- amorphous HfO2 with 6.7 OH per nm², Mo atom (bonded to 4 N, and to 2 O of the surface) of intact adsorbed Mo(NMe2)4, coverage 0.84 per nm²: r²SCAN on r²SCAN+rVV10 geometries (remark: one small patch, and a learned potential made the glass; a lower magnetic state wasn't used; at best metastable, as a reacted form is lower) ground-state q_Bader(Mo) 1.97 e, net Bader charge of the core-ionized molybdenum atom, core-hole charge included 1.76 e, screening electrons gained by the adsorbate with the core hole (Bader count, which overstates charge transfer) 0.23
- bare 2×2 adatom–rest-atom reconstructed (111) face of Si, Mo atom (in ClMoO2; bonded to 2 O and Cl, and to Si of the surface) of reacted MoO2Cl2 (split into ClMoO2 (on Si) and Cl (on Si)), 0.65 nm⁻² coverage: r²SCAN on r²SCAN+rVV10 geometries (remark: the real surface's full reconstruction is left out; other products may be lower) ground-state q_Bader(Mo) 1.36 e, Mo local magnetic moment (spin part, ground state) 0.84 Bohr magnetons